Task: estimate the r²SCAN with spin–orbit coupling result for K2LiNbO4 (C2/m).
Answer: r2SCAN gap with SOC 4.84 eV

Q: What does r²SCAN give for YWO4Br (P-1)?
A: The electron occupation of the 4d subshell per yttrium atom is 1.1, the occupied Y 4d band center relative to the valence band maximum is -3.81 eV, the electron occupation of the 5d subshell per tungsten atom is 3.1, the occupied W 5d band center relative to the valence band maximum is -5.20 eV, the electron occupation of the 2p subshell per oxygen atom is 4.8 and the occupied O 2p band center relative to the valence band maximum is -3.69 eV.

Task: estimate the r²SCAN result for CaRh3Sn2 (P6/mmm).
Answer: ħω_p (intraband, unscreened) 4.91 eV, smallest eigenvalue of the unscreened plasma frequency tensor 2.74 eV, energy of the lowest plasmon mode 14.16 eV, LSPR quality factor −ε′/ε″ (λ = 633 nm) 0.72, absorptance averaged over the solar spectrum in the opaque limit 39 % and T_vis of a 10 nm film 37 %

Q: What does r²SCAN give for CrNi12Ge3 (P4/mmm)?
A: The ρλ along the worst axis is 39.2 ×10⁻¹⁶ Ω m² and the spin polarisation of the current is 21 %.

Q: What does r²SCAN+rVV10 give for Cs3Ba2USe6 (C2/m)?
A: The formation energy from the elements is -1.8 eV per atom.

Q: What does r²SCAN+rVV10 give for La3P2Te (Immm)?
A: The average partial charge on lanthanum by Bader partitioning is 1.64 e, the average partial charge on phosphorus by Bader partitioning is -1.80 e and the average partial charge on tellurium by Bader partitioning is -1.32 e.

Q: What does r²SCAN+rVV10 give for NpSe2I2 (C2/m)?
A: The electron m* at 11° relative to [101] is 8.7 m₀, the electron effective mass along the b axis is 12 m₀ and the electron m* at 11° relative to [10−1] is 18 m₀.

Q: What does r²SCAN give for Zr2(PO4)3 (R-3c)?
A: The ρλ along the worst axis is 90.7 ×10⁻¹⁶ Ω m² and the spin polarisation of the current is -100 %.

Q: What does r²SCAN give for Cu5Au2Zn5 (C2/m)?
A: The density of states at the Fermi level with spin-orbit coupling is 0.26 per eV per atom.

Task: estimate the r²SCAN+rVV10 result for Na3Ti2VTe6 (C2/m).
Answer: shortest Ti–Te bond length 2.76 Å, shortest V–Te bond length 2.82 Å and shortest Na–Te bond length 3.11 Å

Task: estimate the r²SCAN+rVV10 shifted to the HSE06 gap result for BaPbIn2Br6 (R3).
Answer: no(589 nm) 2.27 and refractive index n in the crystallographic c direction at λ = 589 nm 2.33

Q: What does r²SCAN give for ScCu3Ge2 (C2/m)?
A: The formation energy from the elements is -0.3 eV per atom.

Task: estimate the r²SCAN+rVV10 result for La3SbN (P63/mmc).
Answer: cell volume per atom 26 A^3/atom

Task: estimate the r²SCAN result for NiInTiSe3 (P21/m).
Answer: Fermi-level DOS projected onto Ni 3d orbitals (per eV per Ni atom) 1.15, Fermi-level DOS projected onto In 5s orbitals (per eV per In atom) 0.13, Fermi-level DOS projected onto In 5p orbitals (per eV per In atom) 0.050, Fermi-level DOS projected onto Ti 3d orbitals (per eV per Ti atom) 0.49 and Fermi-level DOS projected onto Se 4p orbitals (per eV per Se atom) 0.26

Task: estimate the r²SCAN result for K3CeSc2S6 (C2/m).
Answer: magnetic moment at the Ce site 0.99 μB

Q: What does r²SCAN+rVV10 give for C14H16O2Pd (C2221)?
A: The electron occupation of the 2p subshell per oxygen atom is 4.7 and the occupied O 2p band center relative to the valence band maximum is -2.84 eV.

Task: estimate the r²SCAN shifted to the HSE06 gap result for Li2USe3 (Cmmm).
Answer: calculated energy difference ΔE (absorption onset minus band gap) 0.10 eV, E_onset (direct absorption, α = 10/μm) 3.46 eV, α_dir(589 nm) 0.00 per μm and ideal solar cell efficiency for a 0.5 μm thick absorber with direct absorption only 11.6 %

Task: estimate the r²SCAN result for Ca2Pt4AuGe3 (P-4m2).
Answer: energy width ΔE of the hyperbolic window 0.00 eV and mean ε2 over 800–2500 nm (interband only, no Drude term) 33

Q: What does r²SCAN+U give for BaErMn2O5 (P4/nmm)?
A: The unscreened plasma frequency is 1.03 eV, the root-mean-square Fermi velocity is 2.59 ×10⁵ m/s, the ρ0λ product is 126 ×10⁻¹⁶ Ω m², the lowest plasma frequency ωp is 0.05 eV, the ħω_p (max) is 1.26 eV and the electrical resistivity times electron mean free path (ρ·λ) for transport along the best axis is 83.9 ×10⁻¹⁶ Ω m².

Q: What does r²SCAN+rVV10 give for Cu(O2)F (C2221)?
A: The unscreened plasma frequency is 1.12 eV, the root-mean-square Fermi velocity is 2.03 ×10⁵ m/s, the ρ0λ product is 83.3 ×10⁻¹⁶ Ω m², the lowest plasma frequency ωp is 1.01 eV, the ħω_p (max) is 1.21 eV and the electrical resistivity times electron mean free path (ρ·λ) for transport along the best axis is 64.5 ×10⁻¹⁶ Ω m².

Q: What does r²SCAN give for Rh2Zn5Ga (Pbam)?
A: The formation energy from the elements is -0.4 eV per atom.

Task: estimate the r²SCAN result for Ta3Fe8Al (P3m1).
Answer: formation energy from the elements -0.1 eV per atom

Q: What does r²SCAN give for C15 UMn2?
A: The distance between nearest manganese atoms is 2.59 Å and the shortest U–Mn bond length is 3.03 Å.

Q: What does r²SCAN+rVV10 give for C16H12AgClN2O4S (P-1)?
A: The energy offset between the first and second valence bands is 0.01 eV.

Task: estimate the r²SCAN result for HfTi2Al2 (P4/mbm).
Answer: unsigned on-site spin magnetic moment (Ti, w/ SOC) 0.85 μB

Q: What does r²SCAN give for CaMgNi2Ge2 (P-3m1)?
A: The elastic modulus c11 is 188 GPa, the elastic modulus c12 is 58.4 GPa, the elastic modulus c13 is 33.3 GPa, the elastic modulus c33 is 132 GPa, the elastic modulus c44 is 38.1 GPa and the elastic modulus c14 is 17.9 GPa.

Task: estimate the r²SCAN+rVV10 result for C15H26Br2N2Zn (P1).
Answer: electron occupation of the 2p subshell per carbon atom 3.0, occupied C 2p band center relative to the valence band maximum -4.63 eV, electron occupation of the 4p subshell per bromine atom 5.7 and occupied Br 4p band center relative to the valence band maximum -1.01 eV

Task: estimate the r²SCAN result for RhPt9In2 (P4/mmm).
Answer: Fermi-level DOS projected onto Rh 4d orbitals (per eV per Rh atom) 1.49, Fermi-level DOS projected onto Pt 5d orbitals (per eV per Pt atom) 0.91, Fermi-level DOS projected onto In 5s orbitals (per eV per In atom) 0.078 and Fermi-level DOS projected onto In 5p orbitals (per eV per In atom) 0.12

Q: What does r²SCAN give for Au3In (P63/mmc)?
A: The Im ε_inter at ħω = 0.5 eV is 25, the Im ε_inter at ħω = 0.75 eV is 7.3, the Im ε_inter at ħω = 1 eV is 3.2, the Im ε_inter at ħω = 1.25 eV is 2.2, the Im ε_inter at ħω = 1.5 eV is 2.4 and the Im ε_inter at ħω = 2 eV is 10.

Q: What does r²SCAN+U+rVV10 give for Mg2VBr6 (C2/m)?
A: The formation energy from the elements is -1.5 eV per atom.

Q: What does r²SCAN+U give for InTiF4 (C2/c)?
A: The In-site Vzz is -5.40 ×10²¹ V/m², the asymmetry parameter of the electric field gradient at In is 0.04, the magnitude of the In quadrupole coupling constant is 101 MHz, the highest NQR transition frequency for In is 16.8 MHz, the Ti-site Vzz is 5.48 ×10²¹ V/m² and the asymmetry parameter of the electric field gradient at Ti is 0.12.

Task: estimate the r²SCAN+rVV10 result for K4As3 (Cmcm).
Answer: electron effective mass m* 0.69 m₀